Calculated properties

| Crystal | Symmetry | System | Theory | Remark | Eb of interstitial H to the vacancy (no ZPE, Eb > 0 for attraction) [eV] | Trapping energy of interstitial hydrogen at the vacancy (positive if trapping is favourable, including r2SCAN zero-point energy) [eV] |
|---|---|---|---|---|---|---|
| orthorhombic RhSi (rhodium silicide) | Pnma | H bound to the Si vacancy, hydrogen with 3 Rh in its first coordination shell | RPBE on rescaled r²SCAN geometries | not checked against measurements | 1.01 | 1.01 |
| tetragonal TiAl₃ (titanium trialuminide) | I4/mmm | H bound to the Al vacancy, energetically preferred site on the aluminum sublattice, hydrogen adjacent to 2 Ti and 2 Al | PBEsol on rescaled r²SCAN geometries | not checked against measurements | 0.50 | 0.54 |